Simulation summary

Crystal	Space group	Case	Functional	Remark	Result
hydrogenated amorphous silicon carbonitride (a-SiCN:H, 21 at.% H, Si46N32C26H28 cell)	-	one Ar atom, at the bottleneck in one glass model, encircled by 6 Si, 3 C and 3 N atoms, centred 1.29 Å from the closest atom of the undistorted host, tightest contact 1.98 Å from guest Ar to host H	PBE0-D3(BJ) on r2SCAN+rVV10 geometries	not checked against measurements; the glass is a bond-switching model	Ea for permeation (highest transition state on the easiest route through the glass vs. the free gas) 4.58 eV; Ea for diffusion (highest transition state on the easiest route through the glass vs. the most stable site) 4.71 eV
V_O + 1H defect complex in low-density a-InGaZnO4, ρ = 5.24 g cm⁻³	-	avg. over sites	DFT-HSE06	a learned potential made the glass; not checked against measurements	insertion energy per H into the vacancy from H2 gas, empty charge state 0, filled charge state +1, EF = CBM (negative means favourable) -0.16 eV; insertion energy per H into the vacancy from H2 gas, empty charge state +2, filled charge state +1, EF = CBM (negative means favourable) -0.72 eV
C2H4 adsorbed on N/Ti-terminated TiN(100)	-	-	optB88-vdW//rev-vdW-DF2	the same calculation in rev-vdW-DF2 missed its lab check	energy of adsorption (negative = exothermic) -0.50 eV; reaction energy of formation from gaseous CH4 and gaseous H2 1.81 eV
Si	Fd-3m	Bi on Si's site at the intrinsic stacking fault on (111), charge 0, with its carrier, as in a heavily doped crystal	r2SCAN (VASP)	-	V_rel (far from the fault) 13.3 Å³
gaseous Mo(MeCp)(NO)	-	name: (methylcyclopentadienyl)(nitrosyl)molybdenum	binary-encounter-Bethe (BEB) theory on Hartree-Fock orbitals with an ωB97M-V threshold	not checked against measurements; its ionization threshold is unsure; Hartree-Fock's electronic state may differ from DFT's; a ground state's spin is unsure	electron-impact TICS at 50 eV 19.3 Å²; electron-impact TICS at 70 eV 20.6 Å²; electron-impact TICS at 100 eV 20.3 Å²; electron-impact TICS at 200 eV 16.5 Å²; electron-impact TICS at 500 eV 9.82 Å²; electron-impact TICS at 1000 eV 6.00 Å²
TiCl4 adsorbed on the bare (111) facet of Ni	-	associative (non-dissociative) adsorption at 1.20 nm⁻²	r2SCAN+rVV10	at best metastable, as a reacted form is lower in r2SCAN+rVV10	adsorbate net charge from Bader analysis -0.67 e; ΔΦ -0.15 eV; absolute Hirshfeld spin moment of the adsorbate 0.01 μB
4H-SiC	-	B_C defect, 4H polytype, charge -1, on the C site with 4 Si at 1.89 Å, atom: Si with 3 C at 1.90 to 1.91 Å and 1 B at 1.91 Å, 1.9 Å from the defect	HSE06 ΔSCF on r2SCAN geometries	such values missed their lab check; the frozen core may make Si's shifts 10 to 20% too large	Si 2p binding energy shift with respect to the corresponding site in the pristine bulk -1.19 eV; Si 2p core-level shift with respect to the site-averaged pristine bulk value -1.17 eV
N-adsorbed Ge(100) (θ = 1.6 N/nm², clean starting surface: p(2×2), buckled dimers)	-	reaction 1/2 N2(g) → N(surface), A = 1.28 nm² per surface cell	rev-vdW-DF2//r2SCAN+rVV10	r2SCAN+rVV10 missed its lab check on metals; a rebuilt layer, which a real surface needn't reach	mean ΔE_rxn from zero up to this coverage 0.23 eV